Simulation summary

[DD-r2SCAN] monoclinic HfO2 in P21/c, vacancy of O next to a vacancy of O, on the O site with 3 Hf neighbours at a mean 2.08 Å and the O site with 3 Hf neighbours at a mean 2.08 Å, net spin 1 μB at charge +3 and 0 μB at charge +2 (remark: the pair isn't bound at some charges; the host also self-traps holes; such values missed their lab check): vertical emission energy if radiative (hole capture at charge +2) = 2.82 eV, vertical photoionization energy (hole release from charge +3) = 4.82 eV
[rev-vdW-DF2] alpha-cristobalite SiO₂ (101) surface carrying 4.9 × 10¹⁴ single silanols/cm², band of the bend of CH bonded to two C and Ru (mixed with the C-C stretch of CH bonded to two C and Ru; the 4th highest in wavenumber of 8 such; 2 modes per cell) at the reacting site after the step Ru(chd)(CO)3 → Ru(chd)(CO)2* + CO (chd = 1,3-cyclohexadiene), computational cell 1.6 nm² in area (remark: such values missed their lab check in r2SCAN+rVV10; the product may have lower forms): harmonic wavenumber (intensity-weighted mean) = 1072 cm-1
[PBEsol on HSE06 geometries] alpha-Al₂O₃, Zn–Y complex (Zn_{Al}–Y_{Al}), charge +2, spin 3/2, about C1 symmetry, nucleus: Al with 6 O at 1.83 to 2.00 Å, 1.91 Å from the atom with the most spin (remark: the ground state is unsure): quadrupole coupling eQVzz/h of ²⁷Al = -2.67 MHz, net spin on the atom (in its Voronoi cell) = -0.004 electrons
[DD-PBE0 on HSE06 geometries] 4H-SiC in P6₃mc, no. 186, substitutional vanadium impurity at the Si site adjacent to a substitutional P impurity at the Si site, 4H polytype, charge +1, spin 1/2, on the quasi-cubic site of Si and the quasi-cubic site of Si, about C1 symmetry, nucleus: C with 3 Si at 1.87 to 1.89 Å and 1 V at 1.95 Å, 1.95 Å from the atom with the most spin: isotropic ¹³C hyperfine coupling a = -16.8 MHz, axial ¹³C hyperfine coupling b (A∥ = a + 2b) = 0.82 MHz, net spin on the atom (in its Voronoi cell) = -0.018 electrons